Simulation summary

According to r²SCAN+rVV10, Al5GaAg10F28 [P-1, No. 2] has a theoretical density of 5.56 g/cc, a decomposition energy ΔE_d (compound minus competing phases) of 6 meV atom⁻¹ and an energy of cohesion of 4.37 eV atom⁻¹.